Simulation summary

Task: estimate the r2SCAN+rVV10 result for wurtzite germanium carbide.
Answer: magnetic moment 0.0 Bohr magnetons per atom